{"compound": "rhombohedral Mg₃MoO₆", "space_group": "R3", "method": "r2SCAN with the gap of HSE06, with independent particles", "maximum principal long-wavelength index of refraction": 2.12, "oscillator energy in the single-oscillator model of refractive index dispersion [eV]": 6.9}
{"compound": "tetragonal KMgBi", "space_group": "P4/nmm", "method": "r2SCAN+rVV10 with the gap of HSE06, with independent particles", "maximum principal long-wavelength index of refraction": 3.01, "oscillator energy in the single-oscillator model of refractive index dispersion [eV]": 3.0}
{"compound": "orthorhombic K₂AuBi", "space_group": "Cmcm", "system": "gap: G0W0", "method": "r2SCAN+rVV10 with the gap of G0W0 from r2SCAN, with independent particles", "maximum principal long-wavelength index of refraction": 3.12, "oscillator energy in the single-oscillator model of refractive index dispersion [eV]": 3.3}
{"compound": "trigonal SrGeTeO₆", "space_group": "P312", "system": "gap: HSE06", "method": "PBEsol with the gap of HSE06, with independent particles", "maximum principal long-wavelength index of refraction": 1.86, "oscillator energy in the single-oscillator model of refractive index dispersion [eV]": 10.6}